Simulation summary

Q: What does r2SCAN+rVV10 give for a free-standing (100) film of 8 cation layers cut from tetragonal (P42/nmc) HfO2 (indexed on a 3.6 × 3.6 × 5.2 Å cell, with 4 H2O taken up on each face per 37 Å² cell) (remark: not checked against measurements; it may have no barrier to the lower form; some molecules are loosely bound and turn easily; sensitive to the arrangement of H; only metastable)?
A: The mean cation–anion bond length in cation layer 7 (numbered from the higher-vacuum-level side) is 2.156 angstrom and the mean cation–anion bond length in cation layer 8 (numbered from the higher-vacuum-level side) is 2.109 angstrom.